We ran OFR2 on Cs2CaTe2 [Ibam, orthorhombic] and found that its energy of formation is -1.36 eV/atom. We ran optB88-vdW on TiRu3RhAl3 [Amm2, orthorhombic] (remark: doubtful: it includes the strain energy of another functional's geometry) and found that its energy of formation is -0.82 eV/atom. We ran OFR2 on Pt3Ag2Cu [P-3m1, trigonal] (remark: doubtful: it includes the strain energy of another functional's geometry) and found that its energy of formation is -0.10 eV/atom. When Pb2Cd2SeSTe2 [Pm, monoclinic] is calculated with PET-MAD-S 1.6 (machine-learned potential), the energy of formation is -0.56 eV/atom. We ran hybrid DFT (HSE06) on Cd2ICl5 [C2, monoclinic] and found that its energy of formation is -0.94 eV/atom. When Sc4Se5S [Pm, monoclinic] is calculated with TPSS (remark: doubtful: it includes the strain energy of another functional's geometry), the energy of formation is -1.81 eV/atom. We ran SOGGA on YSc3In2N6 [P3m1, trigonal] and found that its energy of formation is -1.27 eV/atom. We ran BEEF-vdW on As4Se3 [R-3m, rhombohedral] and found that its energy of formation is -0.05 eV/atom. We ran PET-MAD-S 1.6 (machine-learned potential) on RhAuCu4 [F-43m, cubic] and found that its energy of formation is 0.05 eV/atom. We ran vdW-DF-C09 on Sc3Pt2In [P4/mmm, tetragonal] and found that its energy of formation is -1.01 eV/atom. When CaPt2P4 [I4/mmm] is calculated with DFT-PBEsol, the energy of formation is -0.59 eV/atom. We ran MS-PBEl on LaZr2Zn [P4/mmm, tetragonal] and found that its energy of formation is -0.05 eV/atom. When Ti4Cd3 [P6/mmm, hexagonal] is calculated with DFT (r2SCAN) (remark: doubtful), the energy of formation is 0.09 eV/atom. We ran DFT (r2SCAN) on Pt3Pd6TlCd2 [C2/m, monoclinic] and found that its energy of formation is -0.24 eV/atom. When TiSn2S2Se4 [C2/m, monoclinic] is calculated with PET-OMat-S (machine-learned potential) (remark: doubtful: it includes the strain energy of another functional's geometry), the energy of formation is -0.55 eV/atom. When RbLiGeF6 [P312, trigonal] is calculated with DFT (LDA) (remark: doubtful: it includes the strain energy of another functional's geometry), the energy of formation is -2.94 eV/atom. We ran DFT (LDA) on MoAlSb [I4mm, tetragonal] and found that its energy of formation is -0.17 eV/atom. When Ti2IrN [R-3m, rhombohedral] is calculated with hybrid DFT (HSE06), the energy of formation is -1.33 eV/atom. When Nb4RuAlN2 [P-6m2, hexagonal] is calculated with TM (remark: doubtful: it includes the strain energy of another functional's geometry), the energy of formation is -0.69 eV/atom. We ran PBEsol+D3(BJ) on In6AsP2Sb3 [C2/m, monoclinic] (remark: doubtful: it includes the strain energy of another functional's geometry) and found that its energy of formation is 0.00 eV/atom. When TiAuZn [P63/mmc] is calculated with MACE-MPA-0 (machine-learned potential), the energy of formation is -0.30 eV/atom. When Pb2CuS3 [Immm, orthorhombic] is calculated with r2SCAN+SOC, the energy of formation is -0.37 eV/atom. We ran DFT (r2SCAN) on SrCu2Ge [R-3m, rhombohedral] and found that its energy of formation is -0.29 eV/atom. We ran DFT-PBEsol on Rh3In4 [Cmmm] and found that its energy of formation is -0.40 eV/atom. We ran MACE-MPA-0 (machine-learned potential) on RuIr2Ag [P3m1, trigonal] and found that its energy of formation is 0.23 eV/atom. When Li3Ag2AuAt6 [P31m, trigonal] is calculated with hybrid DFT (HSE06), the energy of formation is -0.93 eV/atom. We ran hybrid DFT (HSE06) on ZnCdAlGa3O8 [P-1, triclinic] and found that its energy of formation is -1.90 eV/atom. When CaAg2SiSTe3 [Cm, monoclinic] is calculated with AM05, the energy of formation is -0.48 eV/atom. When Cd5SSeTe3 [R3m, rhombohedral] is calculated with rev-vdW-DF2, the energy of formation is -0.47 eV/atom. When BeCuP [R-3m, rhombohedral] is calculated with PET-OMAD-S (machine-learned potential), the energy of formation is -0.18 eV/atom. When Ag2MgHgF6 [R-3, rhombohedral] is calculated with r2SCAN+SOC, the energy of formation is -2.06 eV/atom. We ran DFT (r2SCAN) on Cu2ZnIn2Se4S [Cm] and found that its energy of formation is -0.63 eV/atom.